Simulation summary

[r2SCAN+D3(BJ)] ZnSn3O4 (#25): theoretical band gap = 0.63 eV
[SevenNet-0 (machine-learned potential)] Pb3LaTa3O12 (#160): volume = 13.6 Å³/atom
[DFT (PBE)] CoCu (#194), +1.6% [1-100] uniaxial strain: density of states within about 0.2 eV of the Fermi level = 0.992 states/eV per atom, mean Fermi velocity = 3.200 10⁵ m/s, spin polarisation near the Fermi level = -65.42 %, largest spin moment on one atom = 1.575 μB
[DFT (PBEsol)] TaWGe2Si2 (C2/m), +3% biaxial strain in the (010) plane (remark: doubtful: the k-mesh, or the interpolation on it, may be too coarse): density of states within about 0.2 eV of the Fermi level = 0.283 states/eV per atom
[rSCAN] Nb3Mo3Al2 (#155), (0001) biaxial strain, ε = +1%: density of states within about 0.2 eV of the Fermi level = 0.886 states/eV per atom
[B3LYP] Sc2InAlN4 (#156): theoretical band gap = 3.14 eV
[MACE-MPA-0 (machine-learned potential)] PbSnHf2O6 (#123) (remark: without LO-TO splitting): highest zone-center phonon frequency = 747 cm-1
[optB88-vdW] SrH4O3 (#26), (100) biaxial strain, ε = -0.8%: theoretical smallest direct gap = 4.444 eV
[DFT (PBEsol)] Sr4PtO6 (#167), -1% [1-100] uniaxial strain: mean transverse strain = 0.293 %
[PET-OMAD-S (machine-learned potential)] Re3As2S3 (P-62m): elastic constant C44 = 49.96 GPa
[DFT (PBE)] CdZnTe2 (#123): volume = 26.8 Å³/atom
[DFT (PBE)] LaFe3Sn2 (#191), +1.6% (0001) biaxial strain, out-of-plane dimension fixed: mean distance to the nearest neighbour = 2.792 Å, shortest distance from Sn to its first shell of neighbours = 2.688 Å, longest distance from Sn to its first shell of neighbours = 2.688 Å
[r2SCAN meta-GGA] NaMg4LaSb4 (#10): mean electron effective mass = 0.36 m_e
[PET-OMat-S (machine-learned potential)] Nb3TiC2 (Cm): formation energy = -0.54 eV/atom
[Stillinger-Weber (force field)] CdZnSSe (#156): elastic constant C44 = 33.81 GPa, Poisson's ratio (Hill average) = 0.282, longitudinal speed of sound in a polycrystal = 4.771 km/s, transverse speed of sound in a polycrystal = 2.628 km/s, elastic Debye temperature = 304.0 K
[DFT (PBEsol)] MnCoSn2 (#225), (111) biaxial strain, ε = -2.4% (remark: not the ground state; doubtful): energy relative to the unstrained cell = -8.610 meV/atom
[MACE-MPA-0 (machine-learned potential)] Cd2ZrTiO4S2 (#107): lowest optical phonon at the zone centre (negative if imaginary) = -145.6 cm⁻¹
[DFT-LDA] MoWO5 (Amm2): density = 6.621 g/cm³, mean distance to the nearest neighbour = 1.889 Å, lattice constant a = 3.767 Å, lattice constant b = 3.716 Å, lattice constant c = 12.89 Å, mean distance from the Mo site to its 6 nearest neighbours = 1.953 Å
[DFT (PBEsol)] CoPd3Si4 (#6), (001) biaxial strain, ε = +1.2%: lattice constant a = 5.533 Å, lattice constant b = 3.381 Å, lattice constant c = 5.930 Å, density = 7.342 g/cm³, mean distance to the nearest neighbour = 2.354 Å, shortest distance from Si to its first shell of neighbours = 2.304 Å
[SevenNet-l3i5+D3(BJ) (machine-learned potential)] zinc metasilicate (#8): lowest optical phonon at the zone centre (negative if imaginary) = 44.69 cm⁻¹
[r2SCAN meta-GGA] manganese copper nitride (#115): net magnetic moment = 0.00 μB/atom
[DFT (PBEsol)] magnesium sulfide (#186): density = 2.078 g/cm³, mean distance to the nearest neighbour = 2.445 Å, lattice constant a = 4.003 Å, lattice constant c = 19.48 Å, mean distance from the Mg site to its 4 nearest neighbours = 2.446 Å; vs expt.: MgS (cubic, Fm-3m): density 2.68 g/cm³ (theoretical density)
[DFT (PBEsol)] Mg2Sn3O5 (#160): density = 5.250 g/cm³, mean distance to the nearest neighbour = 2.094 Å, lattice constant a = 3.293 Å, lattice constant c = 48.98 Å, mean distance from the Sn site to its 4 nearest neighbours = 2.325 Å
[GFN1-xTB (tight binding)] SiGe (#166), in the unit cell of SiSn: elastic constant C44 = 26.67 GPa
[MACE-MPA-0 (machine-learned potential)] Ba2SnPbO6 (#123): bulk modulus = 113 GPa
[DFT (PBEsol)] 51R-silicon carbide (#160): formation energy = -0.27 eV/atom; vs expt.: SiC (β, F-43m): formation enthalpy -65.27 kJ/mol (298.15 K)
[DFT (PBE)] ilmenite sodium bismuthate (#148): mean electron effective mass = 0.36 m_e
[DFT (PBEsol)] CoPd5Br2, two-dimensional structure: density of states within about 0.2 eV of the Fermi level = 1.200 states/eV per atom, spin polarisation near the Fermi level = -52.25 %, largest spin moment on one atom = 2.344 μB
[optB88-vdW] LaScAl2O6 (R32): volume = 10.6 Å³/atom
[DFT (PBE)] CdZn3S2Se2 (P3m1), at 8 GPa: lowest optical phonon at the zone centre (negative if imaginary) = 21.68 cm⁻¹
[MACE-MPA-0 (machine-learned potential)] CdHgZnSe3 (#44): formation energy = -0.51 eV/atom
[PET-MAD-S 1.6 (machine-learned potential)] MgZn5S3Se3 (P3m1): volume = 21.7 Å³/atom